Computed values

1. Sr4GeTe5 (space group I4, tetragonal): DFT (r2SCAN) (remark: signs depend on the cell's orientation) second-harmonic generation coefficient d33 33.2 pm/V, second-harmonic generation coefficient d31 12.0 pm/V
2. MoMgTeO6 (space group P21212, orthorhombic): DFT (r2SCAN) (remark: signs depend on the cell's orientation) second-harmonic generation coefficient d14 4.78 pm/V
3. NaPO3NH3 (space group P63): DFT (r2SCAN) (remark: signs depend on the cell's orientation) second-harmonic generation coefficient d33 -0.66 pm/V, second-harmonic generation coefficient d31 -0.41 pm/V
4. PtSi3P2 (space group P1, triclinic): DFT (r2SCAN) (remark: signs depend on the cell's orientation) second-harmonic generation coefficient d31 6.77 pm/V, second-harmonic generation coefficient d22 5.03 pm/V, second-harmonic generation coefficient d13 -2.17 pm/V, second-harmonic generation coefficient d23 -2.12 pm/V